First-principles data

Ni2Al4Se (R-3m) by r2SCAN => modulus of rigidity (G) 31 GPa, E-modulus 78 GPa
ScPd3 (P63/mmc) by r2SCAN => bulk modulus 158 GPa
Be2SeS (Pmc2_1) by HSE06 => computed bandgap 3.86 eV
Pb3TiO5 (Pmc2_1) by r2SCAN => net magnetization 0.00 μB/atom
V2N (divanadium nitride) (I4_1/amd) by a learned potential, on a structure that the potential relaxed and DFT didn't => volume of the MLFF-optimized structure without DFT optimization 10.71 Å^3/atom, formation energy from a machine-learning potential on its own relaxed structure without DFT relaxation -0.883 eV atom⁻¹, MLIP energy above competing phases (MLIP-relaxed structure, no DFT relaxation) 111 meV/atom [experiment: V2N (P-31m): formation enthalpy = -264.5 kJ/mol (298 K)]
GeSi7 (Pmn2_1) by HSE06 => volume per atom 20.4 Å^3/atom
BaPdSnSe4 (I4/mcm) by r2SCAN => crystallographic density D_x 5.17 g/cm³, decomposition energy (negative if stable) 25 meV/atom, E_coh per atom 3.77 eV atom⁻¹
ZrPtIn (F-43m) by r2SCAN => modulus of rigidity (G) 24 GPa, E-modulus 69 GPa